According to r2SCAN with semicore states, an O atom (bonded to 3 In and 1 Zn at 1.91 to 2.29 Å) in amorphous InGaZnO4 (defect-free, quenched sample 6) (remark: such values missed their lab check; a learned potential made the glass) has a ¹⁷O NMR quadrupolar coupling parameter C_Q of -1.96 MHz.

At the r2SCAN with half a core hole level, an O atom (neighbours Ga at 1.84 Å (which has 4 O), Ga at 1.84 Å (4 O), Zn at 2.00 Å (4 O)) in amorphous In-Ga-Zn oxide (In:Ga:Zn = 1:3:2) (defect-free, quenched sample 1, rearranged to a lower form, 1 eV broadening, energy scale calibrated to ZnO's measured peak) (remark: such values missed their lab check; a learned potential made the glass) shows a photon energy at which the O K-edge absorption cross section first reaches 0.25 Mb of 532.74 eV, an E_centroid (O K-edge XAS, 528–548 eV) of 539.09 eV and an E_peak of the O K-edge absorption (single peak) of 537.1 eV.

At the ωB97M-V/C-PCM//B3LYP-D4 level, the cleavage of the Ge–O bond by HCl in water for the Ge(OH)3-OSiH3 cluster model of oxidized SiGe (associative route in 1 M pre-associated etchant with 3 extra explicit solvent waters) (remark: this method missed its lab check; the change with temperature is unreliable) shows a per-bond log10 TST rate (rate in s⁻¹) for 1 M preassociated etchant at T = 80 °C of 7.3.

According to LAK + Boltzmann transport with a constant mean free path, LuPtP (P-6m2, #187) (relaxed using the r2SCAN functional) (remark: the same calculation in r2SCAN missed its lab check; the lattice has imaginary phonons at 295 K in one or more functionals) has an effective carrier density derived from the magnitude of the averaged Hall coefficient at 295 K of 1.88 ×10²² cm⁻³ and a Hall-effect mobility at 295 K per nm of carrier mean free path of 1.95 cm² V⁻¹ s⁻¹.